First-principles data

[r²SCAN+rVV10] Nb2Zr2C3 [R-3m]: formation energy per atom = -0.84 eV/atom
[r²SCAN+rVV10] TaCu2RbTe4 [Ama2]: frequency of the lowest Γ-point optical mode = 24 1/cm, highest Γ-point phonon frequency including LO–TO splitting = 233 1/cm
[linear response in r²SCAN] SrPd4P2 [P42/mnm]: total EPC strength = 0.45
[r²SCAN] Ni15Fe2Y2 [R-3m]: V/N = 12.4 Å^3/atom
[Boltzmann equation in the hybrid HSE06] B3 magnesium selenide: κC/(κP + κC) at 300 K (phonon BTE, HSE06) = 0.67 %, κL,max/κL,min at 300 K (HSE06, BTE) = 1.00, smallest principal value of the HSE06 BTE lattice thermal conductivity tensor at 300 K = 25.57 W m⁻¹ K⁻¹, HSE06-BTE average phonon linewidth normalized by frequency at 300 K = 0.78 %, κl,avg (HSE06, T = 300 K) = 25.6 W m⁻¹ K⁻¹
[r²SCAN, harmonic] chalcopyrite SnMgAs2: softest optical mode frequency at the Γ point (r2SCAN, negative for an unstable mode) = 68 1/cm, largest vibrational wavenumber at the Brillouin-zone centre (r2SCAN, LO shift omitted) = 289 1/cm, lowest r2SCAN vibrational frequency among modes that double the unit cell (negative for an imaginary mode) = 48 1/cm, most negative vibrational frequency with the r2SCAN meta-GGA (0 if all frequencies are real) = 0 1/cm, highest frequency in the r²SCAN phonon dispersion = 305 1/cm, ⟨ωph⟩ (r2SCAN) = 173 1/cm
[r²SCAN+rVV10] MgBi3O6 [R-3]: plasma frequency anisotropy ωp,mid/ωp,max along the principal axes = 1, solar absorptance αs (flat surface) = 81 %, T_vis (daylight, 10 nm thick film) = 84 %, plasmonic quality factor −ε1/ε2 at 633 nm = 0.00, reflectance R at λ = 633 nm = 17 %, reflectivity difference ΔR between polarisations at λ = 633 nm = 4 points
[r²SCAN+rVV10] Cd4TeSeS2 [I-42m]: bulk modulus B0 = 55 GPa
[G₀W₀@r²SCAN, with spin-orbit coupling where it matters, averaged at 300 K, over all directions] hexagonal perovskite Ta4Ba5O15: average hole effective mass (G0W0) = 3.82 m_0
[r²SCAN] PtNiF6 [R-3]: magnetic moment = 0.25 μ_B/atom [experimental value: saturation moment per atom 0.136 μB (LiSbF6 type, 4.2 K, magnetization vs 1/H)]
[r²SCAN] AlCo3Fe2 [P-3m1]: V/N = 11.4 Å^3/atom
[r²SCAN+U] MgV2O5 [Cmcm]: modulus of rigidity = 42 GPa, Young's modulus = 111 GPa
[HSE] sodium hexahydroxyplatinate [P-3]: calculated min. direct gap = 4.51 eV, calculated band gap with SOC = 4.48 eV
[r²SCAN] SnTiO4 [P-42_1m]: V/N = 11.3 Å^3/atom
[r²SCAN+rVV10] TiCs2Se4(11-1) surface [C2/m]: ionisation energy = 4.51 eV
[HSE06+D3] InSbS3 [Cmc2_1]: calculated energy band gap = 1.04 eV
[r²SCAN, with independent particles] Al2ZnHf [Cmcm]: film k at 248 nm = 3.13, thin-film refractive index (n) at λ = 248 nm = 1.69
[r²SCAN, harmonic] Cu3SeBr2 [Imm2]: softest optical mode frequency at the Γ point (r2SCAN, negative for an unstable mode) = 50 1/cm, largest vibrational wavenumber at the Brillouin-zone centre (r2SCAN, LO shift omitted) = 244 1/cm, lowest r2SCAN vibrational frequency among modes that double the unit cell (negative for an imaginary mode) = 31 1/cm, most negative vibrational frequency with the r2SCAN meta-GGA (0 if all frequencies are real) = 0 1/cm, highest frequency in the r²SCAN phonon dispersion = 246 1/cm, ⟨ωph⟩ (r2SCAN) = 124 1/cm
[r²SCAN] scheelite-type sodium pertechnetate [I4_1/a]: magnetic moment = 0.00 μ_B/atom
[r²SCAN] Al5GaMn4 [P4/mmm]: V/N = 14.2 Å^3/atom
[r²SCAN+rVV10] sodium antimony disulfide(100) surface [C2/m]: surface energy = 0.29 J/m²
[HSE] IrY3O6 [R-3]: calculated energy band gap = 3.92 eV
[r²SCAN+rVV10] Mg3ZnO4 [Pm-3m]: calculated min. direct gap = 4.32 eV
[HSE] Nb3Sc11O24 [P1]: electronic part of the relative permittivity (εel) = 4.43, frequency of the lowest Γ-point optical mode = 66 1/cm, highest Γ-point phonon frequency including LO–TO splitting = 829 1/cm
[r²SCAN] cubic Laves phase Co2Zr(100) surface: surface energy = 2.35 J/m²
[r²SCAN] Al2MgSiN4 [Pmn2_1]: low-frequency dielectric constant = 8.2
[r²SCAN+U] Ti7Fe13O30 [P1]: largest local moment = 3.93 μB, μ0M = 0.27 T, energetic preference for ferromagnetism over the lowest-lying alternative ordering = -101 meV per magnetic atom
[r²SCAN] CoLu2Ge6 [Amm2]: V/N = 18.3 Å^3/atom
[r²SCAN] Pd5Se2 [C2/c]: magnetic moment = 0.00 μ_B/atom
[AMSET without the carriers' screening of phonons (r²SCAN's bands fitted to HSE06's, with spin-orbit coupling)] Lu2UO6 [Immm]: Fröhlich scattering fraction for electrons in the impurity-free crystal at 900 K = 94 %, n-type power factor anisotropy at 900 K (AMSET, best-axis peak over worst-axis value at the same doping) = 171.4, (S²σ)_max along the best-performing axis (n-type, T = 900 K, AMSET) = 7.7 μW/(cm K²), AMSET n-type conductivity at 900 K for n = 10¹⁹ cm⁻³ = 1 S/cm, electron drift mobility μ computed using AMSET at a carrier density of 10¹⁹ cm⁻³ and 900 K = 0.0 cm² V⁻¹ s⁻¹
[r²SCAN, from the Fermi surface] NbTiC2 [R-3m]: average plasma frequency = 5.88 eV
[r²SCAN] AlPtMn(10-12) surface [P6_3/mmc]: surface energy = 1.55 J/m²